Calculated properties

We ran DFT-r2SCAN on GaRh$_2$Sc (#225) and found that its bulk modulus is 182 GPa.
When C$_{12}$H$_{12}$CuN$_2$O$_6$S (#15) is calculated with r2SCAN+rVV10, the elastic constant (C11) is 53.5 GPa, the elastic constant (C12) is 7.6 GPa, the elastic constant (C13) is 6.9 GPa, the elastic constant (C22) is 78.7 GPa, the elastic constant (C23) is 10.9 GPa and the elastic constant (C33) is 33.3 GPa.